First-principles data

Crystal & Space group & Method & Result \\
\hline
In$_3$GaAs$_2$Bi$_2$ & Pmm2 & PET-OMAD-S (machine-learned potential) & G$_{Hill}$ 17.41 GPa; Hill Young's modulus E$_H$ 46.11 GPa; ν (Hill average) 0.324; polycrystalline longitudinal sound velocity 3.205 km/s; transverse elastic wave velocity in the polycrystal 1.635 km/s; Debye temperature from elastic constants 173.1 K \\
MgCd2HgS2Se2 & Pm & PBEsol & G$_{Hill}$ 15.82 GPa; Hill Young's modulus E$_H$ 43.28 GPa; maximum phonon frequency at Γ (simulation cell) 333.8 cm-1; E$_{mix}$ (ref. Cd$_3$HgS$_2$Se$_2$ and Mg$_3$HgS$_2$Se$_2$, both Pmm2) 0.759 meV atom⁻¹; ν (Hill average) 0.368; polycrystalline longitudinal sound velocity 3.758 km/s \\
Hg$_4$Mg$_2$Se$_5$S & Cm & PET-OMat-S (machine-learned potential) & G$_{Hill}$ 15.14 GPa; Hill Young's modulus E$_H$ 40.73 GPa; maximum phonon frequency at Γ (simulation cell) 313.4 cm-1; E$_{mix}$ (ref. MgHg$_2$S$_3$ and MgHg$_2$Se$_3$, both Imm2) -3.113 meV atom⁻¹; ν (Hill average) 0.345; polycrystalline longitudinal sound velocity 3.221 km/s \\
Al$_3$CuPt$_2$ & P-3m1 & PET-OMat-S (machine-learned potential) & G$_{Hill}$ 35.01 GPa; Hill Young's modulus E$_H$ 97.45 GPa; second-order elastic constant C$_{11}$ 237.1 GPa; second-order elastic constant C$_{12}$ 129.8 GPa; second-order elastic constant C$_{13}$ 95.98 GPa; second-order elastic constant C$_{33}$ 237.2 GPa \\